DFT results

ωB97M-V//ωB97X-D3(BJ) predicts that the gas-phase dissociation SiHMeCl2⁻ → SiMeCl2 + H⁻ (remark: not checked against measurements; the ion is at best metastable) has a dissociation energy at 0 K of 3.19 eV.

ωB97M-V//ωB97X-D3(BJ) gives the gas-phase dissociation CH2NHMe⁺ → MeN=CH2⁺ + H (parent molecule: methylaminomethyl radical) (remark: not checked against measurements) a dissociation energy at 0 K of 4.68 eV.

ωB97M-V//ωB97X-D3(BJ) predicts that the fragmentation of gaseous SiS⁺ to Si⁺ and neutral S (remark: not checked against measurements) has a dissociation energy at 0 K of 4.09 eV.

ωB97M-V//ωB97X-D3(BJ) gives HfO(OH)⁺ → O⁺ + Hf(OH) in the gas phase (remark: not checked against measurements) a dissociation energy at 0 K of 13.73 eV.

ωB97M-V//ωB97X-D3(BJ) gives the dissociation of rearranged Ta(SiH₃)Cl₄⁺ into Ta(SiH₃)Cl₃⁺ and Cl in the gas phase (remark: not checked against measurements) a dissociation energy at 0 K of 3.12 eV.

ωB97M-V//ωB97X-D3(BJ) gives the gas-phase dissociation Fe(CO)4(CNMe)⁺ → Fe(CO)3(CNMe) + CO⁺ (CNMe: methyl isocyanide) (remark: not checked against measurements; the double hybrid and the other functionals disagree; far from the other functionals; a ground state's spin is unsure) a dissociation energy at 0 K of 9.03 eV.

ωB97M-V//ωB97X-D3(BJ) predicts that the gas-phase dissociation Ti(O)H⁺ → TiH⁺ + O (remark: not checked against measurements; unsure, as CCSD(T) disagrees) has a dissociation energy at 0 K of 5.64 eV.

ωB97M-V//ωB97X-D3(BJ) gives the gas-phase dissociation AlMe2(SH)⁻ → AlMe(SH)⁻ + CH3 (remark: not checked against measurements) a dissociation energy at 0 K of 2.19 eV.

ωB97M-V//ωB97X-D3(BJ) gives the gas-phase dissociation GaMe2(OH)⁻ → GaMe(OH)⁻ + CH3 (remark: not checked against measurements; the ion is at best metastable) a dissociation energy at 0 K of 1.71 eV.

ωB97M-V//ωB97X-D3(BJ) gives the gas-phase dissociation Ir(hfac)(CO)2⁺ → Ir(hfac)(CO) + CO⁺ (hfac: hexafluoroacetylacetonato) (remark: not checked against measurements) a dissociation energy at 0 K of 8.40 eV.

ωB97M-V//ωB97X-D3(BJ) gives gas-phase elimination of atomic hydrogen from AlH(OSiH₃)⁺ yielding Al(OSiH₃)⁺ (remark: not checked against measurements) a dissociation energy at 0 K of 3.40 eV.

ωB97M-V//ωB97X-D3(BJ) predicts that the gas-phase dissociation IrCp(CO)2⁺ → Ir(CO)2 + Cp⁺ (remark: not checked against measurements) has a dissociation energy at 0 K of 4.98 eV.

ωB97M-V//ωB97X-D3(BJ) predicts that the gas-phase dissociation Pd(allyl)(NH2)⁻ → Pd(allyl) + NH2⁻ (remark: not checked against measurements; unsure, as CCSD(T) disagrees) has a dissociation energy at 0 K of 2.80 eV.

ωB97M-V//ωB97X-D3(BJ) gives the gas-phase dissociation BH(AsH3)⁺ (rearranged) → BH⁺ + AsH3 (remark: not checked against measurements) a dissociation energy at 0 K of 3.82 eV.

ωB97M-V//ωB97X-D3(BJ) predicts that the gas-phase dissociation Se(NH2)(NEtMe)⁻ (in loosely held pieces) → Se(NH2) + NEtMe⁻ (remark: not checked against measurements; the ion is at best metastable) has a dissociation energy at 0 K of 1.22 eV.

ωB97M-V//ωB97X-D3(BJ) predicts that the gas-phase dissociation TiCp(NH2)2⁻ → TiCp(NH2)⁻ + NH2 (remark: not checked against measurements; a ground state's spin is unsure; spin-contaminated) has a dissociation energy at 0 K of 3.86 eV.

ωB97M-V//ωB97X-D3(BJ) predicts that the gas-phase dissociation GeCl(NMe2)⁺ → Ge(NMe2) + Cl⁺ (remark: not checked against measurements) has a dissociation energy at 0 K of 8.87 eV.

ωB97M-V//ωB97X-D3(BJ) predicts that the unimolecular decomposition TeO₂F₂⁻ → O⁻ + TeOF₂ in vacuum (remark: not checked against measurements; unsure, as CCSD(T) disagrees) has a dissociation energy at 0 K of 3.63 eV.

ωB97M-V//ωB97X-D3(BJ) gives the gas-phase dissociation H2SO4⁺ → SO2(OH)⁺ + OH (parent molecule: sulfuric acid) (remark: not checked against measurements) a dissociation energy at 0 K of 2.05 eV.

ωB97M-V//ωB97X-D3(BJ) predicts that the gas-phase dissociation GeMe3(acac)⁺ (in loosely held pieces) → GeMe3⁺ + acac (acac: acetylacetonato) (remark: not checked against measurements) has a dissociation energy at 0 K of 2.10 eV.

ωB97M-V//ωB97X-D3(BJ) predicts that gas-phase elimination of atomic chlorine from RuHCl₂⁺ yielding RuHCl⁺ (remark: not checked against measurements) has a dissociation energy at 0 K of 2.52 eV.

ωB97M-V//ωB97X-D3(BJ) gives VCl₄⁺ → Cl⁺ + VCl₃ in the gas phase (remark: not checked against measurements; unsure, as CCSD(T) disagrees) a dissociation energy at 0 K of 6.31 eV.

ωB97M-V//ωB97X-D3(BJ) predicts that the gas-phase dissociation n-C3F7⁻ → CF3CF2CF + F⁻ (parent molecule: heptafluoropropyl radical) (remark: not checked against measurements) has a dissociation energy at 0 K of 3.43 eV.

ωB97M-V//ωB97X-D3(BJ) gives the gas-phase dissociation H2SO4⁻ (in loosely held pieces) → HOSO3 + H⁻ (parent molecule: sulfuric acid) (remark: not checked against measurements) a dissociation energy at 0 K of 5.69 eV.

ωB97M-V//ωB97X-D3(BJ) predicts that the unimolecular decomposition ZrH₂Cl⁻ → H⁻ + ZrHCl in vacuum (remark: not checked against measurements; a ground state's spin is unsure) has a dissociation energy at 0 K of 3.43 eV.

ωB97M-V//ωB97X-D3(BJ) gives the gas-phase dissociation BFI2⁺ (rearranged) → BFI⁺ + I (remark: not checked against measurements) a dissociation energy at 0 K of 1.12 eV.

ωB97M-V//ωB97X-D3(BJ) predicts that the gas-phase dissociation Ga(O)Me⁺ → GaO⁺ + CH3 (remark: not checked against measurements) has a dissociation energy at 0 K of 3.53 eV.

ωB97M-V//ωB97X-D3(BJ) predicts that the gas-phase dissociation Ga(CH2Ph)Cl2⁻ → GaCl2⁻ + CH2Ph (remark: not checked against measurements) has a dissociation energy at 0 K of 0.95 eV.

ωB97M-V//ωB97X-D3(BJ) gives the gas-phase dissociation NiH(acac)⁻ → Ni(acac) + H⁻ (acac: acetylacetonato) (remark: not checked against measurements) a dissociation energy at 0 K of 2.86 eV.

ωB97M-V//ωB97X-D3(BJ) predicts that the gas-phase dissociation ReMe4⁻ → ReMe3⁻ + CH3 (remark: not checked against measurements) has a dissociation energy at 0 K of 2.84 eV.

ωB97M-V//ωB97X-D3(BJ) predicts that the gas-phase dissociation Ir(MeCp)⁺ → Ir + MeCp⁺ (remark: not checked against measurements; includes a large, rough spin-orbit shift; a ground state's spin is unsure) has a dissociation energy at 0 K of 4.64 eV.

ωB97M-V//ωB97X-D3(BJ) gives the gas-phase dissociation SiH3(SMe)⁻ (in loosely held pieces) → SiH2(SMe) + H⁻ (remark: not checked against measurements; the ion is at best metastable) a dissociation energy at 0 K of 2.95 eV.